Calculated properties

[DFT-LDA] TaNi2B4 (Immm), under 1.5 GPa pressure: computed bandgap = 0.00 eV
[rVV10] HfTaSeTe3 (Pm), -1% (001) biaxial strain: computed bandgap = 0.00 eV
[HSE06+D3(BJ)] C18H12N2S2 (P-1), under 8 GPa pressure: computed bandgap = 0.00 eV
[HSE06 hybrid DFT] Pb3CdSe4 (P4/mmm), uniaxially strained by -1.5% along [110]: computed bandgap = 0.30 eV
[DFT (PBEsol)] Zr5Bi (Cmmm): computed bandgap = 0.00 eV
[DFT (PBEsol)] Ba2PbS3 (P-3m1), P3m1 ordering, 33% unlike pairs: computed bandgap = 1.95 eV
[rev-vdW-DF2] HfTiVTe6 (P3m1), +1.6% equibiaxial strain in (0001), other strain components zero: computed bandgap = 0.00 eV
[SCAN] In2Al5P3As4 (R3m), under 2 GPa pressure: computed bandgap = 1.02 eV